monoclinic barium bismuth oxide [#12] by r²SCAN+SOC → computed band gap 0.43 eV
C12H6Se6 [#15], at 8 gigapascals by r²SCAN+D4 → computed band gap 0.47 eV
AlIn2As2Sb [#164], -1.5% biaxial strain parallel to (0001) by AM05 → computed band gap 0.00 eV
Ti6O [#163], (0001) plane strained biaxially by +2%, remaining dimensions unchanged by PBEsol → computed band gap 0.00 eV
Al2CoRu2Nb [#51] by MS-B86bl → computed band gap 0.00 eV
bismuth oxysulphide [#58], at 4.5 gigapascals by HSE06 → computed band gap 1.55 eV
CoPtAl2 [P21], -1.5% uniaxial strain along [100] by HSE06 → computed band gap 0.00 eV
Mo3WSe8 [#187] by HSE06+D3 → computed band gap 1.43 eV
magnesium boronitride [#123], -0.75% biaxial strain parallel to (100) by GLLB-SC → computed band gap 1.73 eV
POI3 [#31] by DD-PBE0 → computed band gap 4.18 eV
Ca2CrSbO6 [C2/m] by HSE06 → computed band gap 3.43 eV
RhCsS2 [#160] by HSEsol+SOC → computed band gap 2.17 eV
PbRhTiLi [#216], same cell size and shape as LiZrRhPb by HSE06 → computed band gap 1.27 eV
Al9V2Sr [#191] by revTPSS → computed band gap 0.00 eV
Ti3Sn [Cmcm] by LDA → computed band gap 0.00 eV
In3Pd4 [#148], under uniaxial strain of +2.25% in the [1-100] direction, other dimensions fixed by HSE06 → computed band gap 0.00 eV